Simulation summary

Task: estimate the DFT (r2SCAN) result for H at the Σ11 (332)[1-10] symmetric tilt grain boundary in fcc Cu (one solute atom per 1.20 nm²) (remark: not checked against measurements).
Answer: ΔEFS, interstitial solute from bulk Cu to the cleaved surface, solute not relocated after cleavage (negative if bound) -0.73 eV

Task: estimate the DFT (r2SCAN) result for B at the coincidence interface of Cu(111) with Ti-terminated TiN(111) (one solute atom per 0.66 nm², matched at 4:3 surface cells, rotated by 30°, TiN strained by -2.4% and -2.4%) (remark: not checked against measurements; an idealized interface, with no sites tried inside the TiN; the conductor would break within itself first).
Answer: energy to move a solute from an interstitial site in bulk Cu to the TiN fracture surface (negative if bound) -0.90 eV